DFT results

* Ti(NMe2)4 adsorbed on hydroxylated β-Ga2O3(010), with 5.8 terminal OH and 5.8 bridging OH per nm², coverage 0.73 per nm², intact: HSE06-D3//r2SCAN+rVV10 (remark: not checked against measurements; partly dissociated, with a bond stretched by over 18%; at best metastable, as a reacted form is lower in r2SCAN+rVV10) adsorption energy (negative if bound) -1.21 eV